Calculated properties

Crystal & Case & Theory & Ga-O Wiberg bond order (bond to the leaving group) & Partial charge on the central Ga from IAO population analysis [e] & IAO charge on the leaving O [e] \\
\hline
second intermediate in the aqueous cleavage of the Ga-O bond of Ga(OH)2(H2O)-OSi(OH)3 (a cluster model of a silicate of Ga) by H3PO4 & 3 further explicit waters, etchant at 1 mol/L, a path on which the metal first binds the new group; at this point: with the bond whole and a new group other than water on the metal & ωB97M-V/SMD//B3LYP-D4 & 0.57 & 1.30 & -1.03 \\